With rigid-ion Morse (force field), we obtain for Ca3Al2O6 (No. 139) (remark: without LO-TO splitting) a top zone-centre optical mode of 786 1/cm.
Calculations on TiNbBi (No. 129) with PET-OMat-S (machine-learned potential) (remark: without LO-TO splitting) yield a top zone-centre optical mode of 237 1/cm.
Calculations on SnZrSSe3 (No. 11) with PET-OMAD-S+D3(BJ) (machine-learned potential) (remark: without LO-TO splitting) yield a top zone-centre optical mode of 304 1/cm.
With PBEsol, we obtain for SrCaPt2O6 (No. 12) (remark: without LO-TO splitting) a top zone-centre optical mode of 658 1/cm.